PET-OMat-S (machine-learned potential) gives neutral interstitial nitrogen in Sc5RuNi2 in I4/mcm, tetragonal (32-atom supercell, elemental reference states) a formation enthalpy of -2.21 eV.
GGA-PBEsol gives a lithium-on-nickel substitution in La3NiAlS7 in P63, hexagonal (1 in every 4 substituted) (remark: not the ground state) a theoretical gap between the highest occupied and lowest unoccupied levels of 0.000 eV.
r²SCAN gives the (110) surface of WSb2S in C2/m (12.5 Å film) a specific surface energy of 0.87 J m-2.
SOGGA gives Nb4Ir3Rh in Pmmm an electronic density of states near the Fermi level (within about 0.4 eV) of 0.825 states/eV per atom.
vdW-DF-cx gives a sheet of SiTe in C2 (2 layers) an electron affinity (EA) of 3.76 eV.
PET-MAD-S 1.6 (machine-learned potential) predicts that Li3YAs2 in P-3m1, trigonal has a VRH shear modulus G of 43.75 GPa, a Hill-averaged Young's modulus of 104.0 GPa, a C11 of 123.8 GPa, a C12 of 27.41 GPa, a C13 of 21.83 GPa and a C33 of 113.0 GPa.
HSE gives WNiGe in Pnma, orthorhombic a volume per atom of 13.4 A^3/atom.
mBEEF predicts that a neutral cobalt-on-silicon antisite defect in TiCoSi in P4/nmm, tetragonal (24-atom supercell, elemental reference states) has a formation enthalpy of 2.39 eV.
GGA-PBEsol predicts that YHf2N3 in P-3m1, trigonal has a lowest optical-branch frequency at the BZ center (negative for an imaginary mode) of 103.9 cm-1.
r²SCAN predicts that HfZrN in P2/m, monoclinic has a crystal density of 9.851 g/cm³, a ⟨dNN⟩ of 2.257 Å, an average distance between Hf and its 3 nearest neighbours of 2.246 Å and an average distance between Zr and its 3 nearest neighbours of 2.292 Å.
HSE predicts that a (001) film of AgNiO2 (about 7 Å thick (on the ordered crystal's own axes), with Na for the outermost Ag) has a theoretical energy band gap of 0.00 eV.
GGA-PBEsol gives Nb14VPt in P4/mmm, tetragonal an electronic density of states near the Fermi level (within about 0.4 eV) of 1.046 states/eV per atom.
Stillinger-Weber (force field) gives HgZn2S3 in P3m1, trigonal a C44 of 22.06 GPa, a Poisson's ratio (Voigt–Reuss–Hill average) of 0.357, a longitudinal sound speed in the polycrystalline material of 4.705 km s⁻¹, a transverse acoustic velocity vT in polycrystalline form of 2.216 km s⁻¹ and a Debye temperature (elastic) of 267.2 K.
GGA-PBEsol predicts that the (100) facet of AuIn8 in I4/mmm, tetragonal (9.8 Å thin film) has a ⟨dNN⟩ of 3.007 Å, a z_max − z_min of the slab's atomic positions of 7.990 Å and a smallest interatomic separation of 2.920 Å.
r²SCAN gives a lead-on-indium substitution in ZrZnInAl in Pmmm, orthorhombic (1 in every 8 substituted) an electronic density of states near the Fermi level (within about 0.4 eV) of 0.268 states/eV per atom.
PET-MAD-S 1.6 (machine-learned potential) gives the (110) facet of Tl4InBr5 in I4/m, tetragonal (22.0 Å thin film) a specific surface energy of 0.11 J m-2.
DFT-LDA predicts that the (100) facet of BaCaSb in P4/nmm, tetragonal (9.9 Å thin film) has an electron work function of 2.83 eV.
GGA-PBEsol gives the (110) facet of Cs2Zn2STe2 in C2/m, monoclinic (12.4 Å thin film) an ionization potential (IP) of 3.81 eV.
r²SCAN gives ordered Li2MnBr3.5Cl0.5 in Imm2, orthorhombic (middle dopant pair) a net μ_spin per cell of 20 Bohr magnetons, a maximum local spin moment of 4.607 Bohr magnetons and a defect pairing energy (negative when pairing is favourable) of -0.014 eV.
GGA-PBEsol predicts that a neutral Rh vacancy in Rh3Bi2S2 in R-3m (28-atom cell) has an electronic density of states near the Fermi level (within about 0.4 eV) of 0.486 states/eV per atom.
r2SCAN+rVV10 predicts that a two-dimensional (2D) nanosheet of FeNb2S6 in C2/m, monoclinic (1 ML) has a theoretical energy band gap of 0.00 eV.
HSE gives TaIrRh in P63/mmc, hexagonal an electronic density of states near the Fermi level (within about 0.2 eV) of 0.526 states/eV per atom.
r²SCAN predicts that the (010) facet of NbCo2B2 in Cmc21, orthorhombic (19.0 Å thin film) has an electronic density of states near the Fermi level (within about 0.2 eV) of 0.674 states/eV per atom.
HSE predicts that a neutral missing tin atom (5-fold site) in Pb2CdSn3S6 in P-1, triclinic (36-atom supercell, elemental reference states) (remark: doubtful: it includes the strain energy of another functional's geometry) has a formation enthalpy of 0.78 eV.
MACE-MPA-0 (machine-learned potential) predicts that Pb6Se5 in C2/m, monoclinic has an E_form of -0.43 eV/atom.
r2SCAN+SOC predicts that the (11-20) facet of Hf4ZnAlN2 in P-6m2, hexagonal (8.0 Å thin film) has a theoretical energy band gap of 0.00 eV.
optB88-vdW predicts that GeBiSbTe4 in P21/m, monoclinic has an electron effective mass m* of 0.10 m_e.
HSEsol predicts that a film with its surfaces parallel to the (010) planes of ordered Ga0.5Al0.5N (t ≈ 8 Å, outermost Ga atoms replaced with B) has an electron affinity (EA) of 3.58 eV.
r²SCAN gives a neutral missing oxygen atom (site 2 of 2) in RuAgO4 in C2/c, monoclinic (24-atom supercell, elemental reference states) (remark: doubtful: it includes the strain energy of another functional's geometry) a formation enthalpy of 1.99 eV.
BEEF-vdW gives a neutral silver-on-zirconium antisite defect (14-fold site) in Zr4PtAg in P4/mmm, tetragonal (24-atom supercell, elemental reference states) (remark: doubtful: it includes the strain energy of another functional's geometry) a formation enthalpy of 0.88 eV.
GGA-PBEsol gives a neutral missing titanium atom (site 1 of 2) in Cr2Ti2NbN5 in I4mm, tetragonal (50-atom supercell, elemental reference states) (remark: not the ground state) a formation enthalpy of 3.19 eV.
r2SCAN+SOC gives a lead-on-palladium substitution (site 2 of 2) in D022 Pd3In (1 in every 24 substituted) (remark: doubtful: it includes the strain energy of another functional's geometry) a substitutional energy of 1.20 eV.